First-principles data

We ran LAK ΔSCF on r2SCAN geometries on a Hf atom (bonded to 7 O at 2.16 to 2.30 Å and 1 C at 2.25 Å; bonded to the added C; 3.1 Å into the monoclinic HfO2(010) from the electrode's outer plane) at C on O's site (2.2 Å into the monoclinic HfO2(010) from the electrode's outer plane) in a stack of monoclinic HfO2(010) between TiN(001) electrodes with 3.7 more O per nm² (remark: atoms' shifts narrowly missed their lab check; one small model of the interface; the oxide's binding energies are probably too high) and found that its Hf 4f binding energy relative to gas-phase HfF<sub>4</sub> (solid referenced to the Fermi level, gas to the vacuum level) is -8.44 eV.